First-principles data

## YWC2 in Pnma
r2SCAN meta-GGA results
remark: metallic, and in good metals electrons carry most of the heat
bulk over shear modulus: 1.77
longitudinal sound speed: 6.31 km/s
transverse sound speed: 3.58 km/s
mean sound speed: 3.98 km/s
Debye temperature: 504 K
minimum lattice thermal conductivity: 1.4 W/(m K)